Computed values

When a regular As-As bond with added O near the interface of Al2O3 on As-terminated In0.5Ga0.5As(001) (1.2 Å into the In0.5Ga0.5As from interface 1, the upper As-terminated (001) face of In0.5Ga0.5As against Al2O3) is calculated with HISS (remark: one site in one model; shallow levels aren't counted; the passivant doesn't stay bonded at the defect; the defect moves or rebonds away from this site; includes a wider rearrangement of the stack), the stable charge with the Fermi level at the VBM of In0.5Ga0.5As is 1 e and the stable charge with the Fermi level at the CBM of In0.5Ga0.5As is -2 e.